- kullerudite (nickel diselenide), (100)-oriented surface, 7.3 Å film: HSE (remark: doubtful: it includes the strain energy of another functional's geometry) E_surf 0.69 J m⁻²
- CsHg2InSe4 in #23, (001)-oriented surface, 13.8 Å film: GGA-PBEsol E_surf 0.12 J m⁻²
- SrIrCuZn in #160, (11-20)-oriented surface, 8.6 Å film: optB88-vdW (remark: doubtful: it includes the strain energy of another functional's geometry) E_surf 1.13 J m⁻²
- MgZn2F6 in #162, (10-10)-oriented surface, 17.7 Å film: SevenNet-0 (machine-learned potential) E_surf 0.65 J m⁻²